Simulation summary

With DD-PBE0 on HSE06 geometries, we obtain for a N–N defect pair (N_O–N_O) in cubic indium oxide (charge +1, spin 1/2, about C2 symmetry, nucleus: In with 4 O at 2.12 to 2.16 Å and 2 N at 2.22 Å, 2.22 Å from the atom with the most spin) (remark: the isotropic part lacks core polarization) a ¹¹⁵In isotropic hyperfine constant of -432 MHz and a b(¹¹⁵In) (A∥ = a + 2b) of 24.6 MHz.

With r2SCAN on HSE06 geometries, we obtain for a Li–vacancy defect pair (Li_Zn–Vac_O) in IGZO (space group P2/m, no. 10) (Ga and Zn ordered in rows, charge 0, spin 1/2, on the O site with 3 In and 1 Zn at a mean 2.12 Å, about Cs symmetry, nucleus: In with 6 O at 2.14 to 2.21 Å, 5.79 Å from the atom with the most spin) (remark: this charge is never the stable one; the isotropic part lacks core polarization) a ¹¹⁵In isotropic hyperfine constant of 58.2 MHz and a b(¹¹⁵In) (A∥ = a + 2b) of 0.45 MHz.